First-principles data

* tetragonal Zr2TaFe in P4mm, #99: DFT (PBEsol) ΔEf -0.06 eV per atom